Compound  Method  Formation energy referenced to the atom in crystalline Si [eV]
Si hopping along Si⁰-Si²⁺-O at a Si(111)/SiO2 interface, model A (entry 28: Si-Si 2.46 Å, Si-O-Si 136°) at -2.0% strain  HSE06 (CP2K, on a learned potential's structure, auxiliary basis: admm-tz2p)  2.66